| Crystal | Case | Functional | Remark | Electrostatic potential jump at a displacement field of -1 V/nm [mV] | Electrostatic potential jump at a displacement field of -0.4 V/nm [mV] | Electrostatic potential jump at a displacement field of 0 V/nm [mV] | Electrostatic potential jump at a displacement field of 0.4 V/nm [mV] | Electrostatic potential jump at a displacement field of 1 V/nm [mV] | Electrostatic potential jump at a displacement field of 2 V/nm [mV] |
|---|---|---|---|---|---|---|---|---|---|
| 4-layer stack of InSe in AbbA BccB AbbA BccB stacking | stacking order: bottom → top, anions: uppercase, applied field: D/ε0 out of plane, positive direction: up, geometry: fixed, step: top vacuum − bottom vacuum, bare field drop: excluded | r2SCAN+rVV10 | not checked against measurements | -2888.0 | -1156.2 | -0.9 | 1154.3 | 2886.3 | 5777.1 |